crystal & case & theory & remark & result \\
\hline
bare Ru(0001) & reaction [C2H3O2]* + HfCp2Cl2 → Cl* + [C2H3O2]Hf(C5H5)2Cl* (HfCp2Cl2 = dichlorobis(cyclopentadienyl)hafnium) at a full inhibitor layer of acetic acid (bound by AcOH → C2H3O2* + ½ H2; 7.6 per nm²), 1.57 nm² cell, gas at 10 Pa & transition-state theory on r2SCAN+rVV10 & not checked against measurements; from a constrained structure, not a true saddle; with estimated vibrations & Arrhenius activation energy referenced to the adsorbed state at 250 °C 3.59 eV; log10 A (s⁻¹), reaction from the adsorbed state, 250 °C 11.6; log10 of the rate constant from the adsorbed state in s⁻¹ at 250 °C -22.9; base-10 logarithm of the reactive sticking coefficient, 250 °C -37.1 \\
amorphous HfO$_{2}$ with 6.7 OH/nm² & reaction OH* + HexSH → C6H13S* + H2O (HexSH = hexanethiol), 1.19 nm² slab cell, gas phase at 10 Pa & transition-state theory on ωB97M-V//r2SCAN+rVV10 & r2SCAN+rVV10 missed its lab check on sticking probabilities; a higher saddle may lie on the way; an approximate top, which may be no true saddle; one patch of a glass that a learned potential made & Arrhenius activation energy referenced to the adsorbed state at 250 °C 0.51 eV; log10 of the rate constant from the adsorbed state in s⁻¹ at 250 °C 7.5; log10 of the backward rate constant (s⁻¹) at 250 °C 8.6; base-10 logarithm of the reactive sticking coefficient, 250 °C 0.0 \\
a-Si$_{3}$N$_{4}$ with 4.3 NH$_{2}$/nm² and 4.3 NH/nm² & reaction N-H* + Zr(NMe2)4 → N-Zr(NMe2)3* + HNMe2 (Zr(NMe2)4 = tetrakis(dimethylamido)zirconium), 1.16 nm² slab cell, gas phase at 10 Pa & transition-state theory on ωB97M-V//r2SCAN+rVV10 & r2SCAN+rVV10 missed its lab check on sticking probabilities; crowded by its periodic images; its edge-sharing tetrahedra may be unusually reactive; one patch of a glass that a learned potential made; the slab has a lower form & Arrhenius activation energy referenced to the adsorbed state at 250 °C 0.25 eV; log10 of the rate constant from the adsorbed state in s⁻¹ at 250 °C 8.0; base-10 logarithm of the reactive sticking coefficient, 250 °C -1.3 \\
amorphous Al$_{2}$O$_{3}$ with 7.2 OH/nm² & reaction O-H* + Mo(NMe2)4 → O-Mo(NMe2)3* + HNMe2 (Mo(NMe2)4 = tetrakis(dimethylamido)molybdenum) at a full inhibitor layer of bis(dimethylamino)dimethylsilane (bound by SiMe2(NMe2)2 + H* → SiC4H12N* + C2H7N; 1.8 per nm²), less one molecule per cell,, 1.11 nm² slab cell, gas phase at 10 Pa & transition-state theory on r2SCAN+rVV10 & not checked against measurements; an unconfirmed saddle; its electronic state is in doubt; one patch of a glass that a learned potential made; the slab has a lower form; with estimated vibrations & Arrhenius activation energy referenced to the adsorbed state at 250 °C 0.59 eV; log10 A (s⁻¹), reaction from the adsorbed state, 250 °C 13.1; log10 of the rate constant from the adsorbed state in s⁻¹ at 250 °C 7.4 \\
clean TiN(100) surface & reaction [C4H9S]* + MoO2Br2 → Br* + [C4H9S]MoO2Br* at a full inhibitor layer of butanethiol (bound by BuSH → C4H9S* + ½ H2; 5.6 per nm²), less one molecule per cell,, 1.78 nm² slab cell, gas phase at 10 Pa & transition-state theory on optB88-vdW//r2SCAN+rVV10 & not checked against measurements; a higher saddle may lie on the way; from a constrained structure, not a true saddle; its electronic state is in doubt; the reference layer relaxed to a lower form; the top may be a constrained point on the way into the layer; with estimated vibrations & Arrhenius activation energy referenced to the adsorbed state at 400 °C 0.69 eV; log10 of the rate constant from the adsorbed state in s⁻¹ at 400 °C 7.1; log10 of the site-normalised forward rate (s⁻¹) at 400 °C, reverse step neglected -2.6 \\
amorphous MoO$_{3}$ with 4.1 OH/nm² (model of the native oxide on Mo) & reaction O-H* + HfCl4 → O-HfCl3* + HCl at a full inhibitor layer of aniline (bound by aniline + OH* → C6H6N* + H2O; 2.7 per nm²), 1.46 nm² slab cell, gas phase at 10 Pa & transition-state theory on rev-vdW-DF2//r2SCAN+rVV10 & not checked against measurements; from a constrained structure, not a true saddle; one patch of a glass that a learned potential made; with estimated vibrations & Arrhenius activation energy referenced to the adsorbed state at 250 °C 0.45 eV; log10 of the rate constant from the adsorbed state in s⁻¹ at 250 °C 8.8; base-10 logarithm of the reactive sticking coefficient, 250 °C 0.0 \\
amorphous SiO$_{2}$ with 4.1 OH/nm² & reaction O-H* + Ru(EtCp)2 → O-Ru(EtCp)* + EtCpH (Ru(EtCp)2 = bis(ethylcyclopentadienyl)ruthenium) at a full inhibitor layer of CF3COOH (bound by CF3COOH + OH* → C2O2F3* + H2O; 3.4 per nm²), less one molecule per cell,, 1.45 nm² slab cell, gas phase at 10 Pa & transition-state theory on optB88-vdW//r2SCAN+rVV10 & not checked against measurements; an unconfirmed saddle; one patch of a glass that a learned potential made; the slab has a lower form; with estimated vibrations & Arrhenius activation energy referenced to the adsorbed state at 250 °C 2.46 eV; log10 of the rate constant from the adsorbed state in s⁻¹ at 250 °C -12.7; log10 of the backward rate constant (s⁻¹) at 250 °C 6.5; base-10 logarithm of the reactive sticking coefficient, 250 °C -21.0 \\
bare Mo(110) & reaction Hf(NMe2)4 → C8H23HfN4* + H* (by C-H scission; Hf(NMe2)4 = tetrakis(dimethylamido)hafnium) at a full inhibitor layer of acetic acid (bound by AcOH → C2H3O* + O* + ½ H2; 3.9 per nm²), less one molecule per cell,, 1.54 nm² cell, gas at 10 Pa & transition-state theory on optB88-vdW//r2SCAN+rVV10 & not checked against measurements; an unconfirmed saddle; with estimated vibrations & Arrhenius activation energy referenced to the adsorbed state at 250 °C 0.37 eV; log10 of the rate constant from the adsorbed state in s⁻¹ at 250 °C 9.5; log10 of the backward rate constant (s⁻¹) at 250 °C 1.9; base-10 logarithm of the reactive sticking coefficient, 250 °C 0.0 \\
monoclinic ZrO$_{2}$($\bar{1}$11), hydroxylated (4.5 bridging OH per nm²) & reaction O-H* + Hf(NMe2)4 → O-Hf(NMe2)3* + HNMe2 (Hf(NMe2)4 = tetrakis(dimethylamido)hafnium), 1.33 nm² slab cell, gas phase at 10 Pa & transition-state theory on optB88-vdW//r2SCAN+rVV10 & r2SCAN+rVV10 missed its lab check on sticking probabilities; includes a rearrangement of the surface & Arrhenius activation energy referenced to the adsorbed state at 250 °C 0.45 eV; log10 of the rate constant from the adsorbed state in s⁻¹ at 250 °C 8.9 \\
clean TiC(100) surface & reaction BuSH → SBu* + H* (by S-H scission; BuSH = butanethiol), 1.21 nm² slab cell, gas phase at 10 Pa & transition-state theory on rev-vdW-DF2//r2SCAN+rVV10 & this method missed its lab check on sticking probabilities & Arrhenius activation energy referenced to the adsorbed state at 250 °C 0.22 eV; log10 of the rate constant from the adsorbed state in s⁻¹ at 250 °C 10.5; log10 of the backward rate constant (s⁻¹) at 250 °C 5.2; log10 of the site-normalised forward rate (s⁻¹) at 250 °C, reverse step neglected 4.4 \\
Cu(111) (clean surface) & reaction Ru(EtCp)2 → C14H17Ru* + H* (by C-H scission; Ru(EtCp)2 = bis(ethylcyclopentadienyl)ruthenium) at a full inhibitor layer of acetic acid (bound by AcOH → C2H3O2* + ½ H2; 6.7 per nm²), less one molecule per cell,, 1.48 nm² slab cell, gas phase at 10 Pa & transition-state theory on r2SCAN+rVV10 & not checked against measurements; an unconfirmed saddle; the inhibitors move aside, over an unknown barrier; with estimated vibrations & Arrhenius activation energy referenced to the adsorbed state at 250 °C 1.53 eV; log10 A (s⁻¹), reaction from the adsorbed state, 250 °C 13.9; log10 of the rate constant from the adsorbed state in s⁻¹ at 250 °C -0.9; log10 of the backward rate constant (s⁻¹) at 250 °C 8.2; base-10 logarithm of the reactive sticking coefficient, 250 °C -13.1 \\
W(110) (clean surface) & reaction [C5H7O2]* + Ru(tmm)(CO)3 → [C5H7O2]Ru(tmm)(CO)2* + CO (Ru(tmm)(CO)3 = tricarbonyl(trimethylenemethane)ruthenium) at a full inhibitor layer of acetylacetone (enol) (bound by Hacac → C5H7O2* + ½ H2; 2.7 per nm²), 1.48 nm² slab cell, gas phase at 10 Pa & transition-state theory on optB88-vdW//r2SCAN+rVV10 & not checked against measurements; a higher saddle may lie on the way; from a constrained structure, not a true saddle; the top may be a constrained point on the way into the layer; with estimated vibrations & Arrhenius activation energy referenced to the adsorbed state at 250 °C 2.58 eV; log10 of the rate constant from the adsorbed state in s⁻¹ at 250 °C -15.0; log10 of the backward rate constant (s⁻¹) at 250 °C -2.2; base-10 logarithm of the reactive sticking coefficient, 250 °C -28.1 \\